Computed values

## low-density a-InGaZnO$_4$ (ρ = 5.24 g/cm³), mean spectrum of 64 random O atoms, non-defective, convolved with a 1 eV broadening function, energies calibrated using the peak observed for ZnO
r2SCAN with a full core hole results
remark: not checked against measurements; a learned potential made the glass
σ$_{abs}$ at the only O K-edge peak: 0.95 Mb